Simulation summary

At the r2SCAN meta-GGA level, FeWN2 in P63/mmc shows a ρ_calc of 11.36 g/cm³, an E_hull (compound itself excluded from the hull) of 78 meV per atom, a cohesive energy per atom of 5.88 eV atom⁻¹ and a density of states at the Fermi energy of 0.22 per eV per atom.
According to HSE06 hybrid DFT, LuCuCl4 in I41/a has a computed direct gap Eg^dir of 4.31 eV.
At the HSEsol level, trigonal CdNaRbTe2 in P3m1 shows an atomic volume of 35 Å³/atom.
According to r2SCAN meta-GGA, orthorhombic FeBaF4 in Cmc21 has a net magnetization of 0.0 μ_B/atom.
At the r²SCAN+U level, triclinic LiCoCrO7P in P1 shows a formation energy from the elements of -2.0 eV atom⁻¹.
According to r2SCAN meta-GGA, rock-salt BaTe in Fm-3m has a ρ_calc of 4.99 g/cm³. In experiments on it, the density is 5.13 g/cm³ (298 K).
According to r2SCAN meta-GGA, monoclinic In2AgS3I in Cm has a ρ_calc of 4.68 g/cm³, an E_hull (compound itself excluded from the hull) of 33 meV per atom and a cohesive energy per atom of 3.15 eV atom⁻¹.
According to r²SCAN with spin-orbit coupling in second variation, monoclinic ReMnI2Cl4 in C2 has a magnetocrystalline anisotropy constant K (r2SCAN) of 1.62 MJ/m³, a magnetic anisotropy energy (MAE) per magnetic atom calculated with the r²SCAN functional of 1.228 meV and an orbital contribution μL to the moment of the most magnetic atom in r²SCAN of 0.005 Bohr magnetons.
According to r2SCAN meta-GGA, rhombohedral Al4Pt2Ni3Rb in R-3m has a formation energy from the elements of -0.6 eV atom⁻¹.
According to r²SCAN+U, orthorhombic Ni2K3F10 in Pmmm has a formation energy from the elements of -2.3 eV atom⁻¹.
According to HSE06 hybrid DFT, Ba3Zr2Os2O12 in Pn-3m has an atomic volume of 14 Å³/atom.
At the r2SCAN meta-GGA level, K2S2O8 in P-1 shows a net magnetization of 0.0 μ_B/atom.
According to r²SCAN+U, triclinic Ni5Ba5F29 in P1 (remark: the magnetic order is undecided) has a maximum local magnetic moment of 0.86 Bohr magnetons, a μ0M of 0.02 T and an energy of the lowest non-ferromagnetic order relative to the ferromagnetic state of 0.0 meV per magnetic atom.
At the r2SCAN meta-GGA level, tetragonal Pd2UGe2 in I4/mmm shows a ρ_calc of 10.69 g/cm³, a cohesive energy per atom of 4.88 eV atom⁻¹ and a density of states at the Fermi energy of 0.661 per eV per atom.
According to DFT (PBE), orthorhombic Ni2EuLaO6 in Pmc21 has a ρ_calc of 7.40 g/cm³, an E_hull (compound itself excluded from the hull) of -14 meV per atom, a cohesive energy per atom of 5.43 eV atom⁻¹ and a density of states at the Fermi energy of 0.83 per eV per atom.
At the r²SCAN+rVV10 level, orthorhombic LuLaSe3 in Cmcm shows a net magnetization of 0.0 μ_B/atom.
According to r2SCAN meta-GGA, Ni3PtN in Pm-3m has a net magnetization of 0.3 μ_B/atom.
According to r²SCAN+rVV10, monoclinic manganese tungsten oxide (MnWO4) in C2/m has a net magnetization of 0.0 μ_B/atom.
At the r2SCAN meta-GGA level, cubic CdHgCs2F6 in Fm-3m shows an atomic volume of 19 Å³/atom.
According to r²SCAN+rVV10, K3AgS2 in Ibam has a computed band gap Eg of 2.5 eV.
According to HSE06 hybrid DFT, orthorhombic CdPbTl2Te4 in I222 has a computed band gap Eg of 0.4 eV.
At the HSEsol level, orthorhombic K2GeP2 in Ibam shows a computed direct gap Eg^dir of 2.13 eV, a ρ_calc of 2.56 g/cm³ and an E_hull (compound itself excluded from the hull) of -34 meV per atom.
According to r2SCAN meta-GGA, orthorhombic ZnSr2Si3 in Fmmm has a formation energy from the elements of -0.5 eV atom⁻¹.
According to r2SCAN meta-GGA, L12-ordered IrMn3 has an energy lowering from the most stable collinear to a non-collinear spin structure of 66.2 meV per magnetic atom, an energy gain of noncollinear order at fixed geometry of 67.3 meV per magnetic atom, an energy gain of noncoplanar order over the lowest coplanar or collinear state of 0.0 meV per magnetic atom, an E(trial's own order) − E(lowest order found, collinear or not) of 66.2 meV per magnetic atom, an angle between moments on the nearest non-collinearly aligned neighbours of 120 ° and a net magnetization per magnetic atom after relaxation of the spin directions of 0.00 Bohr magnetons.